DFT results

With DFT-PBEsol, we obtain for Zr on the Ti site (Zr_Ti) (site 3 of 4) in rhombohedral Ti₄HfC₂N₃ (R3m, No. 160) (1 of 16 replaced) a substitution energy of 0.33 eV.

Calculations on Hf on the La site (Hf_La) in rhombohedral Y₃LaO₆ (R3, No. 146) (1 of 4 replaced) with DFT-PBEsol yield a substitution energy of 1.86 eV.